reaction NbF5(g) + 13/4 SiH2Cl2(g) → NbSi2(s) + 5/4 SiF4(g) + 13/2 HCl(g), per NbF5 consumed by ωB97M-V with measured sublimation enthalpies and rev-vdW-DF2's formation energy of the solid (remark: this method missed its lab check) → heat of reaction at 298 K (ΔH) 0.35 eV
non-crystalline In–Ga–Zn oxide with [In]:[Ga]:[Zn] = 5:1:6, O atom (bonded to 4 In and 1 Ga; to 3 In and 1 Ga without the defect; 3.53 Å from the defect) at interstitial H (charge -1; as a hydroxyl; nearest metals Zn at 2.3 Å, In at 2.6 Å, In at 2.8 Å, Zn at 2.9 Å and In at 2.9 Å) by LAK on r2SCAN geometries (remark: such values missed their lab check; a learned potential made the glass; it may ionize in a larger cell; metals trap two of the electrons, and in HSE06 such forms are almost never as stable as charge +1; the sign means little, as η is near 1) → ¹⁷O C_Q 2.70 MHz
beta-Si3N4, indium atom occupying a silicon lattice site (In_Si), q = -1, defect density 1×10²⁰ cm⁻³, without phonon-carrier scattering, orientational average by HSE06 (partly with r2SCAN force constants) + T-matrix and Boltzmann transport (remark: the same calculation in r2SCAN missed its lab check on dopants that give free carriers; the defect's scattering is probably a little low; may not be converged in the phonon mesh; this method makes the pure crystal's conductivity far too high) → lattice thermal conductivity κL at 300 K including only the force-constant perturbation of the defect 101 W/m-K
Si, substitutional selenium impurity (Se_Si), charge +1, spin 1/2, about Td symmetry, nucleus: Si with 4 Si at 2.35 to 2.36 Å, 3.86 Å from the atom with the most spin, mean of 12 alike by HSE06 (remark: the isotropic part lacks core polarization) → A_iso(²⁹Si) -3.75 MHz, ²⁹Si dipolar hyperfine coupling T (A∥ = a_iso + 2T) -0.46 MHz
Ta solute at the Σ5(001) twist GB in bcc Mo, number of solute atoms per unit GB area = 1.01 nm⁻² by RPBE (remark: the same calculation in r2SCAN missed its lab check) → min. E_seg, E(most stable segregation site) − E(most stable site in bulk Mo) -0.05 eV
a-InGaZnO4 (cooling rate 270 K/ps), O atom (bonded to 2 In, 1 Ga and 1 Zn at 1.83 to 2.40 Å), defect-free, melt-quenched sample 6 by LAK on r2SCAN geometries (remark: such values missed their lab check; a learned potential made the glass) → ¹⁷O C_Q 2.35 MHz
AlAs, gadolinium atom occupying an aluminum lattice site (Gd_Al), using elemental reference phases for the atomic chemical potentials by rev-vdW-DF2 with HSE06 band edges (remark: the guest's 4f shell is frozen; not checked against measurements) → defect formation energy at mid-gap 0.22 eV, most stable charge state with the Fermi level at midgap 0.00 e
amorphous In-Ga-O with In:Ga = 1:1, O atom (bonded to 2 In and 1 Ga; 3.08 Å from the defect) at an O vacancy holding one H (charge +1; as H on metal; the missing O was bonded to 1 In and 3 Ga; nearest metals Ga at 1.8 Å, In at 2.0 Å, Ga at 2.5 Å, Ga at 2.7 Å and Ga at 3.0 Å) by LAK on r2SCAN geometries (remark: such values missed their lab check; a learned potential made the glass) → ¹⁷O C_Q 5.75 MHz
clean Cu(111) surface, Hf(NO3)4 adsorbed on a full inhibitor layer of acetic acid (bound by AcOH → C2H3O2* + ½ H2; 6.7 per nm²), surface cell area 1.48 nm² by rev-vdW-DF2//r2SCAN+rVV10 (remark: not checked against measurements; the adsorbed precursor has a lower state, perhaps behind a barrier) → molecular E_ads, negative for exothermic adsorption -0.58 eV
an isolated pair of neutral Sn and Xe atoms, lowest electronic state found, relative to the separate atoms by scalar-relativistic r2SCAN (remark: not checked against measurements) → potential energy of interaction with the atoms 0.35 Å apart 9747.6 eV, potential energy of interaction with the atoms 0.4 Å apart 6832.4 eV, potential energy of interaction with the atoms 0.45 Å apart 4938.7 eV, potential energy of interaction with the atoms 0.5 Å apart 3652.7 eV, potential energy of interaction with the atoms 0.6 Å apart 2057.0 eV, potential energy of interaction with the atoms 0.7 Å apart 1217.9 eV
a single Mo adatom at a close-packed step of Rh(100) by transition-state theory on RPBE with PBEsol's prefactor (remark: the same calculation in r2SCAN+rVV10 missed its lab check on barriers) → rate constant k(25 °C) per path for descent of the step by hopping 1.5e-16 s⁻¹, rate constant k(100 °C) per path for descent of the step by hopping 7.4e-11 s⁻¹, rate constant k(250 °C) per path for descent of the step by hopping 0.00022 s⁻¹, rate constant k(400 °C) per path for descent of the step by hopping 0.88 s⁻¹
Ni, platinum-vacancy complex (Pt_Ni–V_Ni), at the global minimum of its migration energy profile by RPBE (remark: a rival form or path lies close; this method missed its lab check) → trace of the relaxation volume tensor 1.5 Å³
cubic diamond (C), substitutional silver impurity (Ag_C), neutral charge state, spin moment 3 μB, defect density 1×10²⁰ cm⁻³ by HSE06 (partly with r2SCAN force constants) + T-matrix and Boltzmann transport (remark: the same calculation in r2SCAN missed its lab check; leaves out scattering by the defect's spin or reorientation; from a small supercell, whose images affect the defect strongly) → lattice contribution to the thermal conductivity at 200 K 730 W/m-K, lattice contribution to the thermal conductivity at 400 K 513 W/m-K, lattice contribution to the thermal conductivity at 600 K 456 W/m-K
gas-phase fragmentation of the WHF3⁻ anion to WF3⁻ and atomic hydrogen by ωB97M-V//ωB97X-D3(BJ) (remark: not checked against measurements; a ground state's spin is unsure) → dissociation energy (T = 0 K) 3.13 eV
AsS + S⁺ + 2e⁻ channel in the electron ionization of gas-phase AsS2 by r2SCAN-D4//ωB97X-D3(BJ) (remark: not checked against measurements) → thermochemical threshold at 0 K 13.29 eV
Hf0.5Zr0.5O2 (polar orthorhombic Pca2₁) doped with La on 6.25% of the cation sublattice and charge-balanced by vacancies on 1.56% of O sites, (111) epitaxial film, biaxial strain of +3%, alloy modelled by one Hf15Zr15La2O63 SQS, spatially uniform switching by oxygen transit through the metal planes, via Pbcm by HSE06 on r2SCAN+rVV10 geometries → theoretical E_gap (at the transition state) 5.13 eV